Calculated properties

Calculations on W₂MoO₉ (space group Cmmm) (+1% biaxial strain in the (001) plane) with MACE-MPA-0 (machine-learned potential) yield an E_strained − E_unstrained of 3.920 meV atom⁻¹ and an average in-plane stress (tensile positive) of 3.940 GPa.

Calculations on SrZrRu₂Si₂ (space group P4mm) with MACE-MPA-0 (machine-learned potential) (remark: without LO-TO splitting) yield a highest-frequency Γ mode without LO–TO splitting of 323 cm⁻¹.

Calculations on InAl₄N₅ (space group R-3m) with SevenNet-l3i5 (machine-learned potential) yield a Hill shear modulus of 129.6 GPa, a Young's modulus (Voigt–Reuss–Hill average) of 333.2 GPa, a c11 of 456.0 GPa, a c12 of 172.5 GPa, a c13 of 125.9 GPa and a c33 of 578.7 GPa.

Calculations on PbZr₃O₄H₆ (space group Fm-3m) (at 12 GPa) with LDA yield a mean atomic volume of 9.7 Å3/atom.